{"compound": "ordered Ca0.8Sr0.2Te", "space_group": "R-3m", "method": "PET-MAD-S 1.6 (machine-learned potential)", "bulk modulus [GPa]": 40}
{"compound": "B2 MgY", "method": "PBEsol", "bulk modulus [GPa]": 43, "measured": "bulk modulus = 42 GPa (Voigt average from measured stiffnesses)"}
{"compound": "La2Y4Li5Au", "space_group": "I4/mmm", "method": "SevenNet-l3i5 (machine-learned potential)", "bulk modulus [GPa]": 34}
{"compound": "Zn4SbP3Cl4", "space_group": "Cm", "method": "PET-OMAD-S+D3(BJ) (machine-learned potential)", "bulk modulus [GPa]": 30}
{"compound": "Mg2HgSe2Te", "space_group": "Cm", "method": "PET-MAD-S 1.6 (machine-learned potential)", "bulk modulus [GPa]": 43}
{"compound": "MgGa2S2Se2", "space_group": "P1", "method": "r²SCAN", "bulk modulus [GPa]": 41}
{"compound": "CoPt3Al2", "space_group": "P4mm", "method": "MACE-MPA-0 (machine-learned potential)", "bulk modulus [GPa]": 173}
{"compound": "ordered Sr0.5Ca0.5Cu2O3", "space_group": "P21/m", "method": "SevenNet-l3i5 (machine-learned potential)", "bulk modulus [GPa]": 52}
{"compound": "Hg3SeTe2", "space_group": "C2", "method": "PET-OMAD-S (machine-learned potential)", "bulk modulus [GPa]": 26}
{"compound": "C8H6Br2N2", "space_group": "Pca21", "method": "PET-MAD-S 1.6+D3(BJ) (machine-learned potential)", "bulk modulus [GPa]": 9}
{"compound": "Ti2Mo2C3", "space_group": "R-3m", "method": "PET-OMat-S (machine-learned potential)", "bulk modulus [GPa]": 193}
{"compound": "NiAs-type AlAs", "space_group": "P63/mmc", "method": "GFN1-xTB (tight binding)", "remark": "doubtful: it relaxed to a cell whose proportions differ from the given one's by over 8%", "bulk modulus [GPa]": 85, "measured": "bulk modulus = 73 GPa (NiAs type, high-pressure phase, extrapolated to zero pressure, EDXD)"}
{"compound": "Fe6BSi2", "space_group": "P-62m", "method": "PET-OMat-S (machine-learned potential)", "bulk modulus [GPa]": 189}
{"compound": "CoNi12Ga3", "space_group": "P4/mmm", "method": "MACE-MPA-0 (machine-learned potential)", "bulk modulus [GPa]": 183}
{"compound": "Nb2Ga", "space_group": "I4/mmm", "system": "on the lattice of Nb2Sn", "method": "PBEsol", "remark": "doubtful: differences from other cells or methods may come from unequal k-meshes, smearings or other settings", "bulk modulus [GPa]": 102}
{"compound": "MoPd7", "space_group": "I4/mmm", "method": "PBEsol", "bulk modulus [GPa]": 218}